Computed values

GaAl2Se3 [C2/m]
functional: HSE06+D3
mean distance between the selenium site and the 3 closest atoms: 2.456 Å